Calculated properties

[TASK] antifluorite dimagnesium carbide, (110) facet, 3.8 Å thick layer: E_vac − E_CBM = 2.8 eV
[PBEsol+D3(BJ)] hexagonal Sr3NBi (P63/mmc, no. 194), (11-20) facet, 7.2 Å thick layer: E_vac − E_CBM = 1.5 eV
[GGA-PBEsol] monoclinic In2HfCl2Br4 (C2/m, no. 12), (001) facet, 17.9 Å thick layer: E_vac − E_CBM = 3.7 eV
[vdW-DF2] orthorhombic YFBr2 (Immm, no. 71), freestanding sheet, 2 monolayers: E_vac − E_CBM = 4.1 eV
[PBEsol+D3(BJ)+SOC] thorium nitride iodide, freestanding sheet: E_vac − E_CBM = 3.3 eV
[HSE06 hybrid DFT] calcium metagermanate perovskite (Pnma, no. 62), (001) facet, 10.5 Å thick layer: E_vac − E_CBM = 4.0 eV
[GGA-PBEsol] CdClI, substitutional fluorine on the chlorine site (FCl) in a sheet, on 1 of 12 sublattice sites: E_vac − E_CBM = 3.5 eV
[rVV10] trigonal RhTeBr (P3m1, no. 156), freestanding sheet, 1 monolayer (remark: doubtful): E_vac − E_CBM = 4.1 eV
[GGA-PBEsol] monoclinic RbKSb2S4 (C2, no. 5), (100) facet, 11.4 Å thick layer: E_vac − E_CBM = 3.1 eV
[HSE06 hybrid DFT] monoclinic LaSeO3F (P21/m, no. 11), (010) facet, 11.1 Å thick layer (remark: doubtful: the cells may differ in a second way, such as a distortion that only some of them made, so their differences needn't come from the stated change): E_vac − E_CBM = 1.7 eV
[r2SCAN meta-GGA] Mo2Te3Se, freestanding sheet (remark: doubtful): E_vac − E_CBM = 3.8 eV
[HSE12s] Al2BAs3, (010)-oriented film, roughly 11 angstroms thick, using the ordered phase's crystallographic axes: E_vac − E_CBM = 3.9 eV